RPA+ on HSE06's orbitals gives interstitial indium diffusion in ordered ferroelectric ZrHfO4 (q = +1) (remark: this method missed its lab check) a migration barrier along [1 0 0] of 1.44 eV.

r²SCAN gives Ni migration by the vacancy mechanism in Mo [Im-3m] (bcc, on Mo's site, paired with a vacancy of Mo) an E_mig for 3D diffusion of 1.32 eV, a maximum saddle-point energy of jumps in which the solute moves of 0.79 eV, an activation energy of diffusion of 4.15 eV, an energy of vacancy formation of 3.07 eV and a solute-vacancy binding energy (positive when binding is favorable) of 0.23 eV.

RPA+ on HSE06's orbitals gives interstitial calcium diffusion in tetragonal TiSrO3 (q = +2) (remark: this method missed its lab check) a barrier to long-range migration in 3D of 1.47 eV.

r²SCAN gives vacancy-mediated fluorine diffusion on the oxygen sublattice in corundum Al2O3 (q = +1) (remark: At the highest saddle the closed shell isn't the lowest electronic state; this method missed its lab check) a barrier to long-range migration in 3D of 4.71 eV.

RPA+ on HSE06's orbitals gives interstitial palladium diffusion in monoclinic ZrO2 (q = 0) (remark: this method missed its lab check) an energy barrier for diffusion within the (1 0 0) plane of 2.47 eV.

RPA+ on r2SCAN's orbitals gives interstitial nickel diffusion in rutile SnO2 (q = +2, unpaired electrons: 2) (remark: By the program's test, r2SCAN's top is a crossing of two electronic states, and not a smooth saddle; this method missed its lab check) a migration barrier along [0 0 1] of 0.78 eV.

r²SCAN gives interstitial zirconium diffusion in wurtzite BeO (q = +4) (remark: In r2SCAN a form with the displaced host atom further from the guest, or the host further rearranged, lies up to 0.1 eV below the lowest compact form) an E_mig for 3D diffusion of 2.00 eV.

r²SCAN gives interstitial chromium diffusion in 4H-SiC (q = +1, unpaired electrons: 1) (remark: If the spin changes on the way, to 3 unpaired electrons, the barrier in r2SCAN could be as low as 3.01 eV; If the spin changes on the way, to 3 unpaired electrons, the barrier in HSE06 could be as low as 3.01 eV; If the spin changes on the way, to 5 unpaired electrons, the barrier in r2SCAN in the smaller cell could be as low as 3.12 eV) a migration energy barrier Em parallel to the (0 0 1) plane of 3.22 eV.

RPA+ on HSE06's orbitals gives vacancy-mediated phosphorus diffusion on the arsenic sublattice in zinc-blende GaAs (q = -1) (remark: HSE06's own value at that k-point differs by 0.46 eV from that with the cell's usual sampling, so the defect's levels disperse or its state differs; The program warned of gap_may_close; this method missed its lab check) a barrier to long-range migration in 3D of 2.38 eV.

CCSD(T) embedded in RPA+ gives interstitial carbon diffusion in β-Si3N4 (q = -2) (remark: this method missed its lab check) a migration barrier along [0 0 1] of 1.72 eV.

HSE gives vacancy-mediated fluorine diffusion on the oxygen sublattice in bixbyite Y2O3 (q = +3) (remark: The guest and the vacancy have formal charges of one sign, so they may repel, and be kept together only by the definition) an E_mig for 3D diffusion of 1.08 eV and a maximum saddle-point energy of jumps in which the solute moves of 0.91 eV.

r2SCAN on a learned potential's paths gives interstitial copper diffusion in wurtz-stannite MgCu2SiS4 (ion charge: 1, path: the easiest) an activation energy for migration of 0.13 eV.

r²SCAN predicts that vacancy-mediated germanium diffusion on the aluminum sublattice in wurtzite AlN (q = -2) (remark: this method missed its lab check) has an energy barrier for diffusion within the (0 0 1) plane of 2.49 eV.

r²SCAN gives interstitial zinc diffusion in zinc-blende BAs (q = 0) (remark: In r2SCAN a form with the displaced host atom further from the guest, or the host further rearranged, lies up to 0.3 eV below the lowest compact form; this method missed its lab check) a barrier to long-range migration in 3D of 0.76 eV.

r²SCAN predicts that vacancy-mediated nitrogen diffusion on the oxygen sublattice in bixbyite Sc2O3 (q = -1) has an E_mig for 3D diffusion of 2.74 eV and a maximum saddle-point energy of jumps in which the solute moves of 2.73 eV.

CCSD(T) embedded in RPA+ gives migration of the nitrogen vacancy in wurtzite GaN (q = +3) (remark: not checked against measurements) a migration energy for a next-nearest-neighbour jump of 3.18 Å of 2.56 eV.

r²SCAN gives Au migration by the vacancy mechanism in Ni [Fm-3m] (fcc, on Ni's site, paired with a vacancy of Ni) an E_mig for 3D diffusion of 1.25 eV, a maximum saddle-point energy of jumps in which the solute moves of 1.09 eV, an activation energy of diffusion of 2.47 eV, an energy of vacancy formation of 1.52 eV and a solute-vacancy binding energy (positive when binding is favorable) of 0.31 eV. Measurements on Ni (Fm-3m) find an activation energy of diffusion of 272.1 kJ/mol, or 2.82 eV (polycrystal, for Au, tracer).

HSE predicts that vacancy-mediated lanthanum diffusion on the aluminum sublattice in zinc-blende AlAs (q = -3) has an E_mig for 3D diffusion of 2.45 eV.

r2SCAN on a learned potential's paths gives interstitial magnesium diffusion in chalcopyrite MgSiAs2 (ion charge: 2, path: the easiest) an activation energy for migration of 0.31 eV.

HSE gives interstitial palladium diffusion in rutile GeO2 (q = 0) a migration barrier along [0 0 1] of 0.24 eV.

RPA+ on HSE06's orbitals predicts that Zn migration by the vacancy mechanism in In2O3 (bixbyite, on In's site, paired with a vacancy of In, charge -4) (remark: The guest and the vacancy have formal charges of one sign, so they may repel, and be kept together only by the definition; this method missed its lab check) has a barrier to long-range migration in 3D of 2.03 eV.

HSE predicts that vacancy-mediated tin diffusion on the zinc sublattice in zinc-blende ZnSe (q = 0) has an E_mig for 3D diffusion of 1.33 eV and a maximum saddle-point energy of jumps in which the solute moves of 1.33 eV.

r²SCAN gives interstitial oxygen diffusion in fluorite-type CaF2 (q = 0) an E_mig for 3D diffusion of 0.35 eV.

r2SCAN+U on a learned potential's paths predicts that migration of the strontium vacancy in monoclinic WFeSr2O6 (ion charge: 2, path: the easiest) has an activation energy for migration of 2.40 eV.